DFT results

According to r2SCAN+rVV10//rev-vdW-DF2, Al(Me-amd)(C2H5)2 adsorbed on Al-terminated RuAl(100) (Me-amd: N,N'-dimethylacetamidinate) (remark: the same calculation in rev-vdW-DF2 missed its lab check on binding energies) has a Gibbs free energy change on adsorption (harmonic) at 200 °C and 10 Pa of -0.31 eV, a Gibbs free energy change on adsorption (harmonic) at 300 °C and 10 Pa of 0.05 eV and a Gibbs free energy change on adsorption (harmonic) at 400 °C and 10 Pa of 0.41 eV. According to rev-vdW-DF2, cyclo[CH2CH2CH2CH2CHCH] adsorbed on Si/Ti-terminated C54-TiSi2(131) (axes a < b < c) (remark: this method missed its lab check on binding energies) has a Gibbs free energy change on adsorption (harmonic) at 200 °C and 10 Pa of 0.20 eV, a Gibbs free energy change on adsorption (harmonic) at 300 °C and 10 Pa of 0.48 eV and a Gibbs free energy change on adsorption (harmonic) at 400 °C and 10 Pa of 0.76 eV. At the RPBE//rev-vdW-DF2 level, Mo/N-terminated β-Mo2N(001) with adsorbed NO (remark: the same calculation in rev-vdW-DF2 missed its lab check on binding energies) shows a Gibbs free energy change on adsorption (harmonic) at 200 °C and 10 Pa of -1.54 eV, a Gibbs free energy change on adsorption (harmonic) at 300 °C and 10 Pa of -1.27 eV and a Gibbs free energy change on adsorption (harmonic) at 400 °C and 10 Pa of -1.01 eV. At the optB88-vdW//rev-vdW-DF2 level, adsorbed cyclo-CH2CH2CH2CH2CH2CH2CH2CH2 on the (111) surface of rhodium (remark: the same calculation in rev-vdW-DF2 missed its lab check on binding energies) shows a Gibbs free energy change on adsorption (harmonic) at 200 °C and 10 Pa of 0.20 eV, a Gibbs free energy change on adsorption (harmonic) at 300 °C and 10 Pa of 0.45 eV and a Gibbs free energy change on adsorption (harmonic) at 400 °C and 10 Pa of 0.70 eV.